First-principles data

| crystal | space group | case | functional | remark | result |
|---|---|---|---|---|---|
| Nb3CN2 | P21 | - | r2SCAN+D3(BJ) | - | volume 11 A^3/atom |
| ZnPd5Hf | P4/mmm | neutral Pd vacancy defect (VPd) (12-fold site), 28-site supercell | BEEF-vdW | - | electronic DOS in a window of about ±0.4 eV centered on the Fermi energy 0.414 states/eV per atom |
| Zr6CN2 | P-31m | - | hybrid DFT (HSE06) | - | electronic DOS in a window of about ±0.2 eV centered on the Fermi energy 0.745 states/eV per atom |
| YCu2Zn | Pnma | (100) surface, 3.4 Å film | r2SCAN+SOC | - | workfunction 3.7 eV |
| YbLaSe2S | Cmc21 | - | hybrid DFT (HSE06) | doubtful: it includes the strain energy of another functional's geometry | excess enthalpy over a mechanical mixture of Cmcm LaYbS3 and Cmcm LaYbSe3 24.32 meV/atom |
| (001) RuMoV surface | P4/nmm | t_film = 9.2 Å | hybrid DFT (HSE06) | - | workfunction 3.8 eV |
| Zr2TaMoC4 | P1 | Ti substituting for Ta, 1 in 4 | BLYP | doubtful: it includes the strain energy of another functional's geometry | ΔE_sub -0.6 eV |
| (010) ordered Sn0.5Si0.5O2 surface | Cmmm | t_film = 6.4 Å | DFT (r2SCAN) | - | avg. NN distance r_NN 1.841 Å; distance between the top and bottom atomic planes of the slab 5.793 Å; shortest interatomic distance d_min 1.726 Å |